First-principles data

According to r2SCAN on HSE06 geometries, the (Ca(Al)–H(i)) defect complex in aluminium nitride (charge +1, spin 1/2, about C1 symmetry, nucleus: Ca with 5 N at 2.17 to 2.86 Å, part of the defect, 2.24 Å from the atom with the most spin) has a quadrupole coupling eQVzz/h of ⁴³Ca of -3.38 MHz and a net spin on the atom (in its Voronoi cell) of 0.048 electrons.

At the DD-PBE0 on HSE06 geometries level, the (Ca(Y)–Si(Y)) defect complex in bixbyite yttrium sesquioxide (charge -1, spin 1/2, on the Y site with 6 O at a mean 2.28 Å and the Y site with 6 O at a mean 2.28 Å, about C1 symmetry, nucleus: Ca with 6 O at 2.27 to 2.71 Å, part of the defect, 6.62 Å from the atom with the most spin) (remark: this charge is never the stable one) shows a quadrupole coupling eQVzz/h of ⁴³Ca of 3.96 MHz and a net spin on the atom (in its Voronoi cell) of 0.000 electrons.